Calculated properties

1. NiSeO4 (Cmcm): r²SCAN+U thermal-conductivity-weighted median phonon mean free path Λ50 at room temperature (Boltzmann transport, r2SCAN with Hubbard U) 38.3 nm, relative weight of four-phonon processes in the scattering of heat-conducting phonons at room temperature (r2SCAN+U Boltzmann transport) 4.1 %, normalised phonon thermal conductivity κph/κph,bulk at grain size d = 50 nm and T = 300 K (r2SCAN+U) 53.9 %
2. MgMnB2O5 (P-1): r²SCAN+U highest Γ-point phonon frequency without LO–TO splitting 1467 cm⁻¹, IR intensity ratio I_max/ΣI 27 %, maximum IR mode intensity 1880 km/mol per formula unit, summed intensity of all IR-active modes per unit volume 79.04 km/mol per Å³
3. zinc titanium nitride ZnTi₃N₂ (P6₃/mmc), (101̄0)-oriented surface: r2SCAN work function φ 3.34 eV
4. yttrium titanium tin oxide Y₄Ti₃SnO₁₄ (R3̄m), gap: own: r²SCAN, with independent particles largest principal refractive index in the long-wavelength limit 2.25, oscillator energy in the single-oscillator model of refractive index dispersion 6.6 eV
5. pyrite-type MgSe₂ (Pa3̄): Boltzmann equation in r²SCAN fractional contribution of intermode tunnelling to κph at room temperature from the phonon Boltzmann equation in r2SCAN 2.38 %, lattice thermal conductivity anisotropy ratio κ_max/κ_min at room temperature (BTE, r2SCAN) 1.00, lattice thermal conductivity along the least conductive direction at room temperature (BTE, r2SCAN) 6.42 W m⁻¹ K⁻¹, mean relative spectral width of the phonon modes at room temperature from Boltzmann transport theory at the r²SCAN level 1.27 %, r²SCAN-calculated mean κph at room temperature 6.4 W m⁻¹ K⁻¹
6. thiospinel nickel cobalt sulfide: r2SCAN cell volume per atom 14.4 Å³ per atom
7. strontium tantalum oxide Sr₅Ta₄O₁₅ (P3̄m1): MPB, on r²SCAN with the gap of HSE06 minimum pitch between two waveguides at 450 nm 751 nm
8. hexagonal GaYO₃ (P6₃cm): r2SCAN theoretical density 5.58 g/cm^3, formation energy ΔEcp relative to the most competing phases 38 meV per atom, cohesive energy of the solid 6.09 eV/atom
9. Mg4W2O9 (C2/c): r²SCAN+U with independent particles and r²SCAN+U's gap spread of the absorption onset energy E_onset between polarisations 0.26 eV, IPA optical dielectric constant 4.22, α(589 nm) 5.29 per μm
10. zinc indium tin nitride ZnIn₂SnN₄ (I4̄2m), (102)-oriented surface: r2SCAN surface energy per unit area 1.62 J m-2
11. mercury bismuth arsenide HgBiAs (R3m): r²SCAN+rVV10 cell volume per atom 29.4 Å³ per atom
12. La₂SeCl₂(0001) surface (R3̄m): r²SCAN+D4 surface energy per unit area 0.08 J m-2
13. iron aluminum boride Fe₁₀Al₆B (P3̄1m), (21̄1̄2)-oriented surface: r2SCAN work function φ 4.31 eV
14. niobium ruthenium boride NbRuB (Pmma), (311)-oriented surface: r2SCAN work function φ 4.48 eV
15. cesium iridium oxide Cs₄IrO₄ (C2/m): HSE06 mean free path above which phonons carry half of the heat at room temperature (Boltzmann transport, HSE06) 5.7 nm, 4ph share of the total scattering rate of heat-carrying phonons at room temperature (HSE06 phonon BTE) 19.0 %
16. ordered Mg₀.₂₅Cd₀.₇₅Se (P4̄3m): AMSET without the carriers' screening of phonons (r²SCAN's bands fitted to HSE06's, with spin-orbit coupling) POP share of the total hole scattering rate at 900 K (pure crystal) 94 %, AMSET p-type PF_best/PF_worst at 900 K and the optimal doping for the best axis 1.0, p-type PF_max (AMSET, best axis, 900 K) 11.5 μW/(cm K²), electrical conductivity σ computed with AMSET for 10¹⁹ cm⁻³ hole doping at 900 K 7 S/cm, μh (p = 10¹⁹ cm⁻³, 900 K, AMSET) 5 cm2/V·s
17. tialite (aluminium titanate), (011)-oriented surface: r²SCAN+U surface energy per unit area 1.00 J m-2
18. CaFe2O4-type Ti₂NaO₄: r²SCAN, with independent particles imaginary part of the film's refractive index at 193 nm 0.78, Re(ñ) of the film at 193 nm 2.16, thickness giving an optical density (OD) of 3 at a wavelength of 193 nm 134 nm
19. strontium scandium oxide SrSc₄O₆ (Cmcm): r2SCAN cell volume per atom 12.1 Å³ per atom
20. intermetallic Sc₂IrGa (P4/mmm): r2SCAN cell volume per atom 17.6 Å³ per atom
21. barium tin sulfide BaSn₃S₄ (P2₁/c): HSE06 calculated band-gap energy 1.56 eV
22. Th3AsN3 (R-3): r2SCAN G-modulus 50 GPa, Young's modulus of elasticity 129 GPa
23. AgCdSb (F-43m), (100) surface: r²SCAN+rVV10 surface energy per unit area 0.59 J m-2
24. BiSb3Te6 (R3m): r²SCAN+rVV10 theoretical density 6.66 g/cm^3, formation energy ΔEcp relative to the most competing phases -3 meV per atom, cohesive energy of the solid 2.76 eV/atom
25. terbium nickel silicide Tb₂NiSi₃ (P6/mmm), (101̄1)-oriented surface, spin polarization neglected: r2SCAN surface energy per unit area 1.63 J m-2
26. indium(III) phosphide: Boltzmann equation in r²SCAN+rVV10 fractional contribution of intermode tunnelling to κph at room temperature from the phonon Boltzmann equation in r2SCAN 0.40 %, lattice thermal conductivity anisotropy ratio κ_max/κ_min at room temperature (BTE, r2SCAN) 1.00, lattice thermal conductivity along the least conductive direction at room temperature (BTE, r2SCAN) 70.79 W m⁻¹ K⁻¹, mean relative spectral width of the phonon modes at room temperature from Boltzmann transport theory at the r²SCAN level 0.28 %, direction-averaged lattice contribution to the thermal conductivity at room temperature from Boltzmann transport theory at the r2SCAN level 70.79 W m⁻¹ K⁻¹ [measured: thermal conductivity = 67 W/(m K) (298 K)]
27. scandium gallium sulfide Sc₄GaS₃ (I4/mmm): r2SCAN r2SCAN square-wire resistivity ρ (w = 8 nm, T = 300 K, any SOC correction included) 50.4 μΩ-cm, Drude momentum relaxation time of electrons at room temperature in r2SCAN, with any spin-orbit coupling correction included 18.1 fs, electrical resistivity due to phonon scattering at 77 K in the Ziman approximation, using r2SCAN with any correction for spin-orbit interaction 2.33 μΩ-cm, plasma energy ħω_p calculated with r2SCAN, including any SOC shift 3.39 eV, phonon-limited (1/ρ)(dρ/dT) at room temperature 0.391 % per K, r2SCAN electrical resistivity anisotropy ratio (max/min, including any SOC correction) 1.03
28. lithium gadolinium oxide LiGdO₂ (Pnma): r2SCAN net magnetization 0.00 μ_B/atom
29. NiAs₂O₆ (P3̄1m): r²SCAN+U thermal-conductivity-weighted median phonon mean free path Λ50 at room temperature (Boltzmann transport, r2SCAN with Hubbard U) 59.6 nm, relative weight of four-phonon processes in the scattering of heat-conducting phonons at room temperature (r2SCAN+U Boltzmann transport) 4.1 %
30. silver zinc indium telluride AgZnInTe₃ (I4̄2d), carriers: electrons: HSE06 with spin-orbit coupling where it matters, at 300 K m*_DOS,e (HSE06) 0.09 m_e
31. GdNbRu2 (P4/mmm): time-dependent r²SCAN main peak position of the TDDFT energy-loss function 23.3 eV
32. platinum rhodium telluride PtRhTe₃ (R3̄m): Eliashberg theory (on r²SCAN's linear response, with PBEsol's spin-orbit correction) λ × mean-squared phonon energy 108.9 meV², logarithmic moment ω_log of the Eliashberg spectral function at the r2SCAN level, after any spin-orbit correction 8.6 meV